reaction InCl2(OH)⁺(g) → InCl2(g) + OH⁺(g) by ωB97M-V//ωB97X-D3(BJ) (remark: not checked against measurements) -> dissociation energy D_0 5.84 eV
the gas-phase dissociation SnF4(NCMe)⁻ (in loosely held pieces) → SnF4⁻ + MeCN, NCMe: acetonitrile by ωB97M-V//ωB97X-D3(BJ) (remark: not checked against measurements) -> dissociation energy D_0 0.57 eV
gas-phase fragmentation of precursor ion RuF(OH)⁺ to product ion RuF⁺ and neutral OH by ωB97M-V//ωB97X-D3(BJ) (remark: not checked against measurements; a ground state's spin is unsure) -> dissociation energy D_0 2.79 eV
fragmentation [SbH]⁺ → [Sb]⁺ + H (gas phase) by ωB97M-V//ωB97X-D3(BJ) (remark: not checked against measurements; an atom's spin-orbit lowering may be too small) -> dissociation energy D_0 2.53 eV
gas-phase dissociation MoMe2⁻ → MoMe⁻ + CH3 by ωB97M-V//ωB97X-D3(BJ) (remark: not checked against measurements; a ground state's spin is unsure) -> dissociation energy D_0 2.31 eV
GaO⁻ + O dissociation channel of isolated GaO2⁻ by ωB97M-V//ωB97X-D3(BJ) (remark: not checked against measurements) -> dissociation energy D_0 4.42 eV
gas-phase dissociation MoO2(OiPr)⁺ → MoO2⁺ + OiPr by ωB97M-V//ωB97X-D3(BJ) (remark: not checked against measurements) -> dissociation energy D_0 4.63 eV
IrF(NH2)⁻(g) → Ir(NH2)(g) + F⁻(g) by ωB97M-V//ωB97X-D3(BJ) (remark: not checked against measurements) -> dissociation energy D_0 3.25 eV
gas-phase dissociation Ru(dmbd)(CO)⁺ → Ru(dmbd) + CO⁺, dmbd: 2,3-dimethylbutadiene by ωB97M-V//ωB97X-D3(BJ) (remark: not checked against measurements) -> dissociation energy D_0 9.67 eV
reaction PFBr2⁺(g) → PBr2(g) + F⁺(g) by ωB97M-V//ωB97X-D3(BJ) (remark: not checked against measurements) -> dissociation energy D_0 12.57 eV
gas-phase dissociation ZrCpBr3⁺ → ZrCpBr2 + Br⁺ by ωB97M-V//ωB97X-D3(BJ) (remark: not checked against measurements) -> dissociation energy D_0 6.39 eV
gas-phase dissociation MgCpH⁻ → MgCp⁻ + H by ωB97M-V//ωB97X-D3(BJ) (remark: not checked against measurements; more diffuse functions might bind the anion more; the ion is at best metastable) -> dissociation energy D_0 1.81 eV
AlF(NH2)⁻ + F dissociation channel of isolated AlF2(NH2)⁻ by ωB97M-V//ωB97X-D3(BJ) (remark: not checked against measurements) -> dissociation energy D_0 5.48 eV
unimolecular decomposition ZnCl2(NH3)⁻ → NH3 + ZnCl2⁻ in vacuum by ωB97M-V//ωB97X-D3(BJ) (remark: not checked against measurements) -> dissociation energy D_0 0.20 eV
gas-phase dissociation In(MeCp)Me⁺ → InMe⁺ + MeCp by ωB97M-V//ωB97X-D3(BJ) (remark: not checked against measurements) -> dissociation energy D_0 2.80 eV
gas-phase dissociation ZnEtPh⁻ → ZnEt⁻ + Ph by ωB97M-V//ωB97X-D3(BJ) (remark: not checked against measurements; the ion is at best metastable) -> dissociation energy D_0 2.46 eV
gas-phase dissociation InH2(NMe2)⁺ → InH(NMe2)⁺ + H by ωB97M-V//ωB97X-D3(BJ) (remark: not checked against measurements) -> dissociation energy D_0 2.20 eV
gas-phase dissociation MoF5(NHMe)⁺ → MoF5 + NHMe⁺ (rearranged) by ωB97M-V//ωB97X-D3(BJ) (remark: not checked against measurements; the ion is at best metastable) -> dissociation energy D_0 -1.78 eV
gas-phase fragmentation of precursor ion Ir(OAc)3⁺ to product ion Ir(OAc)2⁺ and neutral OAc by ωB97M-V//ωB97X-D3(BJ) (remark: not checked against measurements) -> dissociation energy D_0 3.42 eV
the gas-phase dissociation BClI2⁺ (rearranged) → BClI + I⁺ by ωB97M-V//ωB97X-D3(BJ) (remark: not checked against measurements) -> dissociation energy D_0 4.32 eV
gas-phase dissociation SF4Br⁺ (in loosely held pieces) → SF3Br⁺ + F by ωB97M-V//ωB97X-D3(BJ) (remark: not checked against measurements) -> dissociation energy D_0 2.65 eV
the gas-phase dissociation Ge(OH)(Me-amd)⁻ (rearranged) → Ge(OH) + Me-amd⁻, Me-amd: N,N'-dimethylacetamidinato by ωB97M-V//ωB97X-D3(BJ) (remark: not checked against measurements) -> dissociation energy D_0 1.97 eV
reaction InOCl⁺(g) → InO(g) + Cl⁺(g) by ωB97M-V//ωB97X-D3(BJ) (remark: not checked against measurements) -> dissociation energy D_0 6.78 eV
gas-phase dissociation SiMe2(OMe)⁺ → SiMe(OMe)⁺ + CH3 by ωB97M-V//ωB97X-D3(BJ) (remark: not checked against measurements) -> dissociation energy D_0 4.17 eV
the gas-phase dissociation RhCl(PF3)⁺ → Rh(PF3) + Cl⁺ by ωB97M-V//ωB97X-D3(BJ) (remark: not checked against measurements) -> dissociation energy D_0 7.40 eV
the gas-phase dissociation FeCp(CO)⁺ → FeCp⁺ + CO by ωB97M-V//ωB97X-D3(BJ) (remark: not checked against measurements; a ground state's spin is unsure) -> dissociation energy D_0 1.23 eV
SnCl2⁻ + Cl dissociation channel of isolated SnCl3⁻ by ωB97M-V//ωB97X-D3(BJ) (remark: not checked against measurements) -> dissociation energy D_0 4.34 eV
the gas-phase dissociation NiCl2(thf)⁺ (in loosely held pieces) → NiCl(thf)⁺ + Cl, thf: tetrahydrofuran by ωB97M-V//ωB97X-D3(BJ) (remark: not checked against measurements; DFT may falsely share the charge between the ion's pieces) -> dissociation energy D_0 2.23 eV
gas-phase dissociation NbMe2⁻ → NbMe⁻ + CH3 by ωB97M-V//ωB97X-D3(BJ) (remark: not checked against measurements; a ground state's spin is unsure) -> dissociation energy D_0 2.73 eV
the gas-phase dissociation Mn(MeCp)(CO)2⁻ → Mn(CO)2 + MeCp⁻ by ωB97M-V//ωB97X-D3(BJ) (remark: not checked against measurements) -> dissociation energy D_0 3.28 eV
gas-phase dissociation SiH3(StBu)⁻ → SiH2(StBu) + H⁻ by ωB97M-V//ωB97X-D3(BJ) (remark: not checked against measurements; the ion is at best metastable) -> dissociation energy D_0 2.43 eV
gas-phase dissociation Rh(SiH3)(CO)⁺ → Rh(SiH3)⁺ (rearranged) + CO by ωB97M-V//ωB97X-D3(BJ) (remark: not checked against measurements; unsure, as CCSD(T) disagrees) -> dissociation energy D_0 1.51 eV